Task: estimate the hybrid DFT (HSE06) result for the (10-10) surface plane of hexagonal Ru5Ir (P-62m, hexagonal) (12.1 Å film) (remark: doubtful: it includes the strain energy of another functional's geometry).
Answer: surface formation energy 3.9 J/m2

Task: estimate the BLYP result for the (001) surface plane of tetragonal Rb2CoF4 (I4/mmm, tetragonal) (13.7 Å film) (remark: doubtful: it includes the strain energy of another functional's geometry).
Answer: surface formation energy 0.1 J/m2

Q: What does mBEEF give for the (100) surface plane of tetragonal TiIrCoGe (I-4m2, tetragonal) (9.6 Å film) (remark: doubtful: it includes the strain energy of another functional's geometry)?
A: The surface formation energy is 2.4 J/m2.

Q: What does HISS give for the (010) surface plane of orthorhombic FrHPo (Amm2, orthorhombic) (12.5 Å film) (remark: doubtful)?
A: The surface formation energy is 0.2 J/m2.

Q: What does SevenNet-0 (machine-learned potential) give for the (100) surface plane of orthorhombic FeCoPt (Imm2, orthorhombic) (3.9 Å film)?
A: The surface formation energy is 2.2 J/m2.

Q: What does DFT (r2SCAN) give for the (010) surface plane of monoclinic ordered Sn0.4Ge0.6Te (Cm, monoclinic) (8.5 Å film) (remark: doubtful: it includes the strain energy of another functional's geometry)?
A: The surface formation energy is 0.2 J/m2.

Task: estimate the r2SCAN+D4+SOC result for the (100) surface plane of orthorhombic ordered ZnSe0.4Te0.6 (Imm2, orthorhombic) (8.3 Å film) (remark: doubtful: it includes the strain energy of another functional's geometry).
Answer: surface formation energy 0.4 J/m2

Task: estimate the DFT-PBEsol result for the (110) surface plane of tetragonal MgSc3Ir2 (P4/mmm, tetragonal) (8.8 Å film).
Answer: surface formation energy 1.5 J/m2

Task: estimate the optB88-vdW result for the (11-20) surface plane of trigonal BaCaAu2As2 (P-3m1, trigonal) (4.5 Å film) (remark: doubtful: it includes the strain energy of another functional's geometry).
Answer: surface formation energy 0.9 J/m2

Task: estimate the DFT-PBEsol result for the (110) surface plane of cubic MgScNiCu (F-43m, cubic) (8.8 Å film).
Answer: surface formation energy 1.3 J/m2

Task: estimate the hybrid DFT (HSE06) result for the (101) surface plane of tetragonal MoAl4 (I4/m, tetragonal) (12.4 Å film) (remark: doubtful: it includes the strain energy of another functional's geometry).
Answer: surface formation energy 1.7 J/m2

Task: estimate the DFT-PBEsol result for the (110) surface of TaWMo2 (P4/mmm) (4.5 Å film).
Answer: surface formation energy 3.2 J/m2

Q: What does HISS give for the (100) surface plane of tetragonal Sr2Pd (I4/mcm, tetragonal) (3.7 Å film) (remark: doubtful: it includes the strain energy of another functional's geometry)?
A: The surface formation energy is 0.5 J/m2.

Task: estimate the DFT (r2SCAN) result for the (101) surface plane of tetragonal Hf4SiP (P4/mcc, tetragonal) (4.0 Å film).
Answer: surface formation energy 2.1 J/m2

Task: estimate the DFT (r2SCAN) result for the (100) surface of TaIrO4 (C2/m) (11.9 Å film).
Answer: surface formation energy 1.6 J/m2

Q: What does DFT (LDA) give for the (110) surface plane of orthorhombic Ca2Zn3Ge (Pmc21, orthorhombic) (3.8 Å film) (remark: doubtful: it includes the strain energy of another functional's geometry)?
A: The surface formation energy is 1.6 J/m2.

Q: What does hybrid DFT (HSE06) give for the (100) surface plane of tetragonal TiTaSb (I4/mmm, tetragonal) (4.0 Å film) (remark: doubtful: it includes the strain energy of another functional's geometry)?
A: The surface formation energy is 1.8 J/m2.

Task: estimate the hybrid DFT (HSE06) result for the (11-20) surface of SrIrNiZn (R3m) (8.4 Å film) (remark: doubtful: it includes the strain energy of another functional's geometry).
Answer: surface formation energy 1.3 J/m2

Task: estimate the hybrid DFT (HSE06) result for the (100) surface plane of monoclinic CaNi3Sb2 (C2/m, monoclinic) (14.2 Å film) (remark: doubtful: it includes the strain energy of another functional's geometry).
Answer: surface formation energy 1.0 J/m2

Q: What does hybrid DFT (HSE06) give for the (001) surface plane of monoclinic Hg3ZrSe2Br6 (P21/c, monoclinic) (20.3 Å film)?
A: The surface formation energy is 0.2 J/m2.

Q: What does DFT (r2SCAN) give for the (010) surface of CrPt5 (Cmmm) (17.5 Å film)?
A: The surface formation energy is 1.8 J/m2.

Task: estimate the hybrid DFT (HSE06) result for the (11-20) surface of Co3PdNi2 (P-6m2) (5.1 Å film) (remark: doubtful: it includes the strain energy of another functional's geometry).
Answer: surface formation energy 1.2 J/m2

Task: estimate the hybrid DFT (HSE06) result for the (11-20) surface plane of hexagonal Rb3OI (P63/mmc, hexagonal) (7.7 Å film).
Answer: surface formation energy 0.1 J/m2

Task: estimate the r2SCAN+D3(BJ) result for the (010) surface plane of orthorhombic HfSn2SiO8 (Immm, orthorhombic) (9.8 Å film).
Answer: surface formation energy 1.4 J/m2

Task: estimate the PET-MAD-S 1.6 (machine-learned potential) result for the (100) surface plane of monoclinic Y2Al3Si2 (C2/m, monoclinic) (5.0 Å film).
Answer: surface formation energy 1.2 J/m2

Q: What does hybrid DFT (HSE06) give for the (001) surface plane of tetragonal Ir2NiO6 (P42/mnm, tetragonal) (13.9 Å film) (remark: doubtful: it includes the strain energy of another functional's geometry)?
A: The surface formation energy is 1.8 J/m2.

Q: What does HISS give for the (100) surface of La4GaSb (C2/c) (8.2 Å film) (remark: doubtful: it includes the strain energy of another functional's geometry)?
A: The surface formation energy is 1.0 J/m2.

Q: What does HISS give for the (11-20) surface plane of hexagonal CaNiSi2 (P63/mmc, hexagonal) (7.7 Å film) (remark: doubtful: it includes the strain energy of another functional's geometry)?
A: The surface formation energy is 1.2 J/m2.

Q: What does HISS+SOC give for the (11-20) surface plane of trigonal RbLiGeF6 (P312, trigonal) (5.2 Å film) (remark: doubtful: it includes the strain energy of another functional's geometry)?
A: The surface formation energy is 0.3 J/m2.

Task: estimate the MEAM (force field) result for the (110) surface of V8Co (I4/mmm) (12.3 Å film).
Answer: surface formation energy 2.6 J/m2

Task: estimate the PET-OMat-S (machine-learned potential) result for the (11-20) surface plane of rhombohedral RbScTe2 (R-3m, rhombohedral) (10.6 Å film).
Answer: surface formation energy 0.3 J/m2

Task: estimate the DFT-PBEsol result for the (100) surface plane of orthorhombic SrAu2SnS4 (I222, orthorhombic) (16.2 Å film).
Answer: surface formation energy 0.5 J/m2